RPBE on rescaled PBEsol geometries predicts that the solute element Mo at the (0001)-oriented free surface of Ru [P6₃/mmc] (Mo adsorbed in an hcp hollow on the terrace, one atom per 8.1 Å of close-packed B-type step ({111}-like microfacet), unreconstructed stepped (01-19) surface, alternating A- and B-type steps, average terrace width 10.5 Å) has a Mo site moment, m(Mo) of 0.0 μ_B. rev-vdW-DF2 gives an ordered monolayer of the phosphonic acid C18H39O3P (R-PO(OH)2 → RPO3H* + ½ H2, R = octadecyl) on clean Cu(100) (coverage 4.51 molecules nm⁻², 2 per surface cell) (remark: this kind of calculation missed its lab check; such tilts were far too large) an average chain tilt angle with respect to the surface normal of 39 degrees. r2SCAN meta-GGA gives an O atom (bonded to 2 In, 1 Ga and 1 Zn; 3.27 Å from the defect) at an O vacancy (charge 0; the missing O was bonded to 1 In, 1 Ga and 1 Zn; nearest metals Ga at 1.4 Å, Zn at 2.0 Å, In at 2.0 Å, In at 3.3 Å and Zn at 3.4 Å) in amorphous phase of In-Ga-Zn-O with 2:3:1 cation stoichiometry (remark: such values missed their lab check; a learned potential made the glass) a ¹⁷O quadrupole coupling constant (C_Q) of -3.29 MHz and an EFG asymmetry parameter η of 0.39. rev-vdW-DF2//r²SCAN+rVV10 predicts that the reaction HfCl4 → HfCl3* + Cl* on clean W(110) (slab cell with a surface area of 1.13 nm²) (remark: not checked against measurements; other bonds change too) has a reaction energy from the separated reactants to the adsorbed products of -2.66 eV. harmonic transition-state theory on rev-vdW-DF2 gives the reaction C2H6* → 2 CH3* on Ni-terminated δ-Ni2Si(100) (axes b < a < c) (remark: this method missed its lab check on barriers) a log10 of the rate constant of the forward reaction in s⁻¹ at 200 °C of -6.8, a log10 of the rate constant of the forward reaction in s⁻¹ at 300 °C of -3.5, a log10 of the rate constant of the forward reaction in s⁻¹ at 400 °C of -1.2, a base-10 logarithm of the per-site reverse rate constant in s⁻¹ at 300 °C and unit coverages of -0.9 and a log10 γ at 300 °C, γ = reaction probability per gas-surface collision of -15.1. RPBE gives a single Cu adatom on Mo(110) with Ni in a quarter of its top layer (remark: the same calculation in r2SCAN+rVV10 missed its lab check on metal adatoms; the added element's arrangement is assumed) an adatom adsorption energy E_ads (gas-phase atom as zero, negative if bound) of -3.023 eV. RPBE-D3//r²SCAN+rVV10 gives trifluoroacetylacetone (enol) adsorbed on α-cristobalite SiO2(101) with 4.9 single silanols per nm² (associative (non-dissociative) adsorption at 0.61 nm⁻²) (remark: the same calculation in r2SCAN+rVV10 missed its lab check) an E_slab+ads − E_slab − E_ads,free of -0.70 eV. HSE06 hybrid DFT predicts that the hafnium–lithium complex (Hf_In–Li_Zn) in GaInO₄Zn [P2/m] (cation-ordered cell, minimum-energy defect configuration for every charge state) (remark: the supercell may bias an open shell's anisotropy; not checked against measurements) has a rate of change of the formation energy with equibiaxial tensile strain in (001), charge +1, Fermi level at the top of the valence band of 27 meV/% and a strain derivative of the defect formation energy under uniaxial tension along [100], charge state +1, Fermi level at the VBM of -7 meV/%. r²SCAN+rVV10 gives SiH3(NMe2) adsorbed on bare bixbyite In2O3(111) (associative (non-dissociative) adsorption at 0.56 nm⁻²) (remark: partly dissociated, with a bond stretched by over 18%; at best metastable, as a reacted form is lower in r2SCAN+rVV10) a distortion energy of the surface on adsorption of 0.78 eV, a deformation energy of the adsorbate of 2.80 eV, an adsorbate-slab interaction energy, excluding deformation energies of -5.16 eV and a nonlocal dispersion contribution to the adsorption energy of -0.49 eV. rev-vdW-DF2 gives CNH₂ adsorbed on the Hf/N-terminated HfN(100) surface (remark: the program warned about an electronic state) a shortest interfacial C–N bond, adsorbate C to surface N of 1.46 Å, a shortest interfacial C–Hf bond, adsorbate C to surface Hf of 2.35 Å, a shortest interfacial N–Hf bond, adsorbate N to surface Hf of 2.42 Å, a length of the C–N bond in the adsorbed state of 1.53 Å and a maximum N-H bond length within the adsorbate of 1.03 Å. HSE06 hybrid DFT gives Mn on Ga's site in β-Ga2O3 [C2/m] (in its lowest form at each charge) (remark: the supercell may bias an open shell's anisotropy; not checked against measurements) a rate of change of the formation energy with equibiaxial tensile strain in (001), charge -1, Fermi level at the top of the valence band of -125 meV/% and a strain derivative of the defect formation energy under uniaxial tension along [100], charge state -1, Fermi level at the VBM of -29 meV/%. scalar-relativistic MP2 gives an isolated pair of neutral Ne and Pt atoms (lowest electronic state found, relative to the separate atoms) (remark: not checked against measurements) a pair potential V(r) at r = 0.3 Å of 4774.9 eV, a pair potential V(r) at r = 0.35 Å of 3194.2 eV, a pair potential V(r) at r = 0.4 Å of 2225.6 eV, a pair potential V(r) at r = 0.45 Å of 1594.5 eV, a pair potential V(r) at r = 0.5 Å of 1159.5 eV and a pair potential V(r) at r = 0.6 Å of 634.1 eV.